Relaxed structures from a DFT study of cleavage through a sheet of P on Si sites in the (111) plane of Si (Fd-3m); 3.9 P per nm² or 1 per 2 primitive cells of the plane, neutral cell, cut between atomic planes 2.36 Å apart

They can include metastable forms, forms that only their symmetry keeps from distorting, and reference structures, such as a clean host or a free molecule. Many lattices were held, and may come from another functional. Learned potentials proposed many of the starting structures, and made any amorphous part.

A slab (1 P and 23 Si atoms), relaxed in r2SCAN with the first 8 atoms held:
24
Lattice="3.8467 0 0 0 6.6626 0 0 0 29" pbc="T T F"
Si 3.844 0 12.532
Si 1.921 3.331 12.532
Si 1.921 1.11 13.317
Si 3.844 4.442 13.317
Si 1.921 1.11 15.672
Si 3.844 4.442 15.672
Si 3.844 2.221 16.458
Si 1.921 5.552 16.458
Si 3.844 1.157 5.843
Si 1.921 0.034 6.321
Si 1.921 4.519 7.115
Si 3.844 3.127 7.161
Si 1.921 5.482 9.337
Si 3.844 2.288 9.397
Si 3.844 6.655 10.077
Si 1.921 3.319 10.249
Si 3.844 2.23 18.824
Si 1.921 5.567 18.81
Si 3.844 0.009 19.598
Si 1.921 3.348 19.582
Si 1.921 3.33 21.927
Si 3.844 6.53 21.977
Si 1.921 1.033 22.599
P 3.844 4.379 22.822

A slab (1 P and 23 Si atoms, net moment 1 μB), relaxed in r2SCAN with the first 8 atoms held:
24
Lattice="3.8467 0 0 0 6.6626 0 0 0 29" pbc="T T F"
Si 3.844 0 12.532
Si 1.921 3.331 12.532
Si 1.921 1.11 13.317
Si 3.844 4.442 13.317
Si 1.921 1.11 15.672
Si 3.844 4.442 15.672
Si 3.844 2.221 16.458
Si 1.921 5.552 16.458
Si 3.844 1.152 5.849
Si 1.921 0.026 6.321
Si 1.921 4.514 7.115
Si 3.844 3.124 7.162
Si 1.921 5.481 9.336
Si 3.844 2.287 9.398
Si 3.844 6.654 10.077
Si 1.921 3.318 10.249
Si 3.844 2.221 18.827
Si 1.921 5.554 18.802
Si 1.921 3.341 19.596
Si 3.844 6.653 19.591
Si 1.921 3.394 21.947
Si 3.844 6.583 21.955
Si 1.921 1.102 22.638
P 3.844 4.442 22.843

A periodic cell of the crystal with a sheet of the guest (1 P and 23 Si atoms), relaxed in r2SCAN with its height free:
24
Lattice="3.8467 0 0 0 6.6626 0 0 0 18.7307" pbc="T T T"
Si 1.922 1.112 1.133
Si 3.846 4.449 1.176
Si 3.846 2.221 1.893
Si 1.922 5.559 1.922
Si 3.846 2.212 4.254
Si 1.922 5.566 4.273
Si 1.922 3.333 5.033
Si 3.846 0.003 5.059
Si 3.846 0.004 7.409
Si 1.922 3.334 7.396
Si 1.922 1.113 8.188
Si 3.846 4.445 8.188
Si 1.922 1.11 10.541
Si 3.846 4.448 10.546
Si 3.846 2.224 11.314
Si 1.922 5.554 11.34
Si 3.846 2.229 13.661
Si 1.922 5.557 13.709
Si 1.922 3.32 14.448
Si 3.846 0.023 14.466
Si 3.846 0.005 16.811
Si 1.922 3.338 16.789
P 1.922 1.12 17.551
Si 3.846 4.431 17.584
